Calculated properties

WNi4Pt (space group F-43m) was studied in r2SCAN, where its sizes of spin moments (with spin-orbit coupling, Ni) equals 0.35 μB and its net spin moment (with spin-orbit coupling) equals 1.26 μB per formula unit. Within r2SCAN, intermetallic Zr4MnPd3 (space group P4/mmm) is found to have a mean spins with what they induce (Mn) of 2.35 μB. ordered Mg0.5Cd0.5S (space group Pna21) was studied in r2SCAN, where its energy of formation equals -1.23 eV/atom. the titanium manganese antimonide Ti10MnSb5 (space group I422) was studied in r2SCAN, where its largest spin moment within a sphere equals 3.26 μB. Within HSE06, O3-type NaCrS2 (space group R-3m) is found to have a theoretical least direct gap of 2.83 eV. the sodium strontium niobium selenide Na3Sr2NbSe6 (space group C2/m) was studied in r2SCAN+rVV10, where its mean Bader charge (Na) equals 0.86 e, its mean Bader charge (Sr) equals 1.48 e, its mean Bader charge (Nb) equals 1.93 e and its mean Bader charge (Se) equals -1.24 e. Within r2SCAN, YNi9Zn2 (space group R-3m) is found to have a magnetisation of 0.28 T and a spin polarisation at Fermi level of -55 %. Within r2SCAN, intermetallic Ba2MgGa2 (space group C2/m) is found to have a field gradient Vzz (Mg) of 0.61 ×10²¹ V/m², a field gradient's asymmetry (Mg) of 0.14, a quadrupole coupling size (Mg) of 2.94 MHz and a highest NQR line (Mg) of 0.877 MHz. Within r2SCAN, NaBN2H6 (space group P21/c) is found to have a hole mass (along b) of 8.4 m_e, a hole mass (at 7° from c) of 9.2 m_e and a hole mass (at 7° from the normal to the bc plane) of 15 m_e. Within r2SCAN, the vanadium cobalt silicide V12CoSi3 (space group Pmmm) is found to have a bulk modulus of 212 GPa. the iron technetium bromide Fe2TcBr8 (space group C2/m) was studied in r2SCAN+U+rVV10, where its mean electron mass equals 12.00 m_e. C13H14BrNO (space group P-1) was studied in r2SCAN+rVV10 shifted to the HSE06 gap, where its onset of direct absorption at 1 per μm equals 3.58 eV, its theoretical onset above band gap equals 0.03 eV, its onset of direct absorption at 10 per μm equals 3.66 eV, its direct absorption at 589 nm equals 0.00 per μm and its efficiency of an ideal solar cell 0.5 μm thick by direct absorption equals 0.9 %. the yttrium chromium platinum germanide Y2CrPt3Ge4 (space group P-4m2) was studied in r2SCAN, where its sizes of spin moments (with spin-orbit coupling, Cr) equals 3.03 μB. intermetallic NiPtBi (space group P-3m1) was studied in r2SCAN+rVV10, where its bulk modulus equals 68 GPa. intermetallic Hf2Ti (space group Pnma) was studied in r2SCAN, where its reflectance (450 nm) equals 57 %, its reflectance (550 nm) equals 60 %, its reflectance (633 nm) equals 59 % and its reflectance (650 nm) equals 59 %. BiGa2Al(BO3)4 (space group C2) was studied in r2SCAN, where its energy above hull equals 8 meV/atom, its cohesive energy equals 5.93 eV/atom, its density equals 5.30 g/cm³ and its formation energy with spin-orbit coupling equals -2.383 eV/atom. LaMg2Au2Zn2 (space group R-3m) was studied in r2SCAN, where its absorption of a small sphere in water (400 to 700 nm) equals 26 μm²/μm³ and its absorption of a small sphere in water (700 to 1350 nm) equals 5.7 μm²/μm³. Sr3MgIn (space group Cmcm) was studied in r2SCAN, where its plasma frequency equals 2.32 eV, its rms Fermi velocity equals 3.35 ×10⁵ m/s, its resistivity times mean free path equals 34.2 ×10⁻¹⁶ Ω m², its lowest plasma frequency equals 2.17 eV, its highest plasma frequency equals 2.53 eV and its resistivity times mean free path along best axis equals 31.8 ×10⁻¹⁶ Ω m². intermetallic Sc2MgMo (space group Pmmm) was studied in r2SCAN, where its states at the Fermi level per eV per atom of its element (Sc 3d) equals 0.89 and its states at the Fermi level per eV per atom of its element (Mo 4d) equals 1.27. C20H16N4O16Pr2 (space group P-1) was studied in r2SCAN+rVV10, where its hole mass (at 13° from b) equals 26 m_e and its hole mass (at 4° from a) equals 50 m_e. CuSe2Br6 (space group P-1) was studied in HSE06, where its theoretical band gap equals 1.43 eV. Ba4EuPd3O12 (space group C2/m) was studied in r2SCAN, where its site moments (Eu) equals 5.73 μB. Within r2SCAN+rVV10, the cobalt tantalum selenide Co3Ta4Se12 (space group P-1) is found to have a volume of 21.1 Å³/atom. NiCoPd2Te6 (space group R3) was studied in r2SCAN, where its theoretical band gap equals 0.00 eV.